Relaxed structures from a DFT study of one impact of a neutral 50 eV Kr atom on bare Si(100), with buckled dimers (p(2×2)); incident along the normal, aimed at a point 0.1 Å from the highest Si atom, on a line that passes 0.10 Å from Si at the top and 1.82 Å from Si 1.4 Å below the top

They can include metastable forms, forms that only their symmetry keeps from distorting, and reference structures, such as a clean host or a free molecule. Many lattices were held, and may come from another functional. Learned potentials proposed many of the starting structures, and made any amorphous part.

A slab after an impact (32 H, 1 Kr and 144 Si atoms, net moment 2 μB), relaxed in r2SCAN with the first 64 atoms held:
177
Lattice="10.8715 10.8715 0 -10.8715 10.8715 0 0 0 25.9" pbc="T T F"
H -1.903 3.509 2
H 3.515 3.532 2.007
H -0.791 4.62 2
H 4.622 4.638 2.007
H -4.622 6.233 2.007
H 0.791 6.251 2
H -3.515 7.339 2.007
H 1.903 7.362 2
H -7.338 8.945 2
H 3.533 8.945 2
H -1.92 8.968 2.007
H 8.951 8.968 2.007
H -6.227 10.056 2
H -0.814 10.074 2.007
H 4.644 10.056 2
H 10.057 10.074 2.007
H -10.057 11.669 2.007
H -4.644 11.687 2
H 0.814 11.669 2.007
H 6.227 11.687 2
H -8.951 12.775 2.007
H -3.533 12.798 2
H 1.92 12.775 2.007
H 7.338 12.798 2
H -1.903 14.381 2
H 3.515 14.404 2.007
H -0.791 15.492 2
H 4.621 15.51 2.007
H -4.622 17.105 2.007
H 0.791 17.123 2
H -3.515 18.211 2.007
H 1.903 18.234 2
Si 0 0 2.928
Si -2.718 2.718 2.928
Si 2.718 2.718 2.928
Si -5.436 5.436 2.928
Si 0 5.436 2.928
Si 5.436 5.436 2.928
Si -8.154 8.154 2.928
Si -2.718 8.154 2.928
Si 2.718 8.154 2.928
Si 8.154 8.154 2.928
Si -5.436 10.872 2.928
Si 0 10.872 2.928
Si 5.436 10.872 2.928
Si -2.718 13.589 2.928
Si 2.718 13.589 2.928
Si 0 16.307 2.928
Si -1.359 1.359 4.287
Si -4.077 4.077 4.287
Si 1.359 4.077 4.287
Si -6.795 6.795 4.287
Si -1.359 6.795 4.287
Si 4.077 6.795 4.287
Si -9.513 9.513 4.287
Si -4.077 9.513 4.287
Si 1.359 9.513 4.287
Si 6.795 9.513 4.287
Si -6.795 12.231 4.287
Si -1.359 12.231 4.287
Si 4.077 12.231 4.287
Si -4.077 14.948 4.287
Si 1.359 14.948 4.287
Si -1.359 17.666 4.287
Si -2.72 5.435 5.641
Si 5.431 8.121 5.599
Si 0.003 8.155 5.639
Si -8.19 10.898 5.639
Si 2.74 10.869 5.645
Si 8.193 10.876 5.595
Si -5.457 13.616 5.636
Si -0.029 2.741 5.654
Si 2.697 5.461 5.652
Si -5.443 8.164 5.667
Si -2.722 10.872 5.666
Si 0.015 13.531 5.695
Si 5.441 13.566 5.651
Si -2.769 16.302 5.658
Si 2.768 16.292 5.708
Si 0.004 19.078 5.663
Si -0.025 16.313 5.882
Si 1.321 1.376 7.009
Si 4.063 4.105 6.998
Si -4.057 6.789 7.001
Si 1.347 6.84 7.043
Si 6.798 6.826 7.006
Si -1.349 9.492 7.008
Si 4.082 9.463 6.968
Si 9.488 9.521 7.017
Si -6.828 9.561 6.992
Si -4.131 12.243 6.987
Si 6.859 12.226 6.965
Si -1.404 4.089 7.051
Si 1.424 12.189 7.067
Si -1.471 14.86 7.066
Si 4.115 14.882 7.077
Si 1.421 17.773 7.085
Si 6.308 9.998 7.465
Si 2.712 2.725 8.328
Si 7.932 8.381 8.336
Si -5.403 5.433 8.363
Si -0.066 5.507 8.387
Si 5.432 5.462 8.353
Si -2.713 8.147 8.378
Si 2.703 8.23 8.408
Si 0.011 10.842 8.366
Si -5.504 10.928 8.366
Si 10.836 10.89 8.386
Si -2.864 13.556 8.446
Si 8.081 13.606 8.429
Si -0.11 16.38 8.415
Si -8.144 8.301 8.463
Si 2.739 13.559 8.47
Si 1.341 4.112 9.608
Si -6.779 6.817 9.627
Si -4.113 9.543 9.626
Si -1.378 12.214 9.636
Si 1.322 14.972 9.641
Si 4.091 6.862 9.678
Si 9.457 12.244 9.737
Si -1.497 17.815 9.693
Si -9.571 9.613 9.836
Si 1.371 9.579 9.844
Si -6.854 12.279 9.786
Si -4.164 14.991 9.804
Si -1.395 6.837 9.864
Si 6.741 14.961 9.852
Kr 5.647 10.81 10.01
Si 3.311 13.02 10.733
Si 0.011 2.769 10.944
Si 2.708 5.465 10.903
Si 2.753 16.313 10.919
Si -5.468 8.2 10.963
Si -2.765 10.895 10.954
Si -0.041 13.574 10.957
Si -2.759 16.371 11.085
Si -0.081 19.084 11.117
Si -2.785 5.473 11.249
Si -0.026 8.242 11.228
Si -8.204 10.965 11.228
Si -5.507 13.627 11.194
Si 2.553 10.892 11.447
Si 5.425 13.806 11.466
Si 5.079 7.863 11.583
Si 8.512 11.317 11.716
Si 8.739 8.969 12.16
Si -1.337 14.987 12.317
Si 1.332 17.622 12.281
Si 3.964 4.216 12.427
Si 1.469 6.813 12.391
Si -6.709 9.588 12.432
Si -4.149 12.133 12.422
Si 1.288 1.564 12.474
Si -1.363 3.98 12.452
Si -4.292 6.85 12.513
Si -1.408 9.729 12.508
Si 0.999 12.213 12.634
Si 4.093 15.336 12.635
Si -3.659 17.948 12.594
Si 4.245 9.807 12.779
Si 6.566 12.164 12.811
Si 2.058 14.257 12.869
Si -7.548 7.568 13.135
Si -3.47 8.909 13.111
Si -2.139 12.981 13.147
Si 0.714 4.754 13.198
Si 5.105 6.14 13.369
Si 3.414 7.726 13.416
Si 10.292 11.319 13.486
Si 8.606 12.978 13.648
Si 0.326 15.993 13.62
Si -0.255 19.828 13.618
Si 2.299 3.239 13.845
Si -5.032 10.467 13.864
Si -0.691 11.405 14.046
Si -5.969 6.139 14.058
Si -1.437 17.826 14.175
